First-principles data

formula & symmetry & system & theory & remark & result \\
\hline
rock salt TiC & Fm$\bar{3}$m, #225 & In at the Ti position & DFT (PBEsol) & not checked against measurements & isotropic elastic dipole (positive for lattice expansion) 12.2 eV \\
zinc blende BN & - & O at the N position, minimum-energy configuration at every charge state & r2SCAN meta-GGA & not checked against measurements & isotropic elastic dipole in charge state +1 with the Fermi level at the VBM (positive for lattice expansion) 1.2 eV \\
C & Fd$\bar{3}$m, #227 & substitutional N, minimum-energy configuration at every charge state & r2SCAN meta-GGA & - & isotropic elastic dipole in charge state +1 with the Fermi level at the VBM (positive for lattice expansion) -0.5 eV \\
Mo & - & monovacancy, in the lowest-lying minimum on its diffusion path & RPBE & the same calculation in PBEsol missed its lab check & isotropic elastic dipole (positive for lattice expansion) -8.7 eV \\